AM05 gives the (010) face of AlGaIn2N4 (#8) (6.7 Å film) an electron affinity (EA) of 4.25 eV.